r²SCAN run on Ce3Cr2N6 (I4/mmm) finished: ħω_p = 1.37 eV, root-mean-square Fermi velocity = 1.17 ×10⁵ m/s, bulk resistivity × electron mean free path = 35.1 ×10⁻¹⁶ Ω m², minimum plasma energy ħω_p = 0.48 eV, maximum plasma frequency = 1.64 eV, ρλ product along the best axis = 24.5 ×10⁻¹⁶ Ω m²
r²SCAN run on orthorhombic Ca2Al3Ge (Pmm2) finished: mean Bader charge on calcium atoms = 1.38 e, mean Bader charge on germanium atoms = -2.39 e